* Pb-doped β-Ga2O3 (C2/m, 8.33% of Ga sites substituted, 3.2×10²¹ cm⁻³), r2SCAN cell dimensions of the dopant-free crystal, periodic neutral dopants on 6-coordinate sites with O ligands, local point group m, spin-orbit effects excluded: LAK on r²SCAN geometries (remark: not checked against measurements; its carriers are neither clearly free nor bound) theoretical mean energy of the minority-spin Pb s level in the gap (above the valence band edge) 3.16 eV, theoretical bottom of the minority-spin Pb s level in the gap (above the valence band edge) 2.47 eV, theoretical top of the minority-spin Pb s level in the gap (above the valence band edge) 3.39 eV, filling of the minority-spin Pb s level in the gap 1 %, share on Pb of the minority-spin Pb s level in the gap 39 %